DFT (PBEsol) run on beta-Si₃N₄, interstitial arsenic (Asᵢ), q = +2, 1 unpaired spin (remark: rough, as an atom is too loosely held to be harmonic) finished: on-site force constant of As (softest direction) = 1.7 eV/Å², on-site force constant of As (intermediate direction) = 7.3 eV/Å², on-site force constant of As (stiffest direction) = 7.3 eV/Å²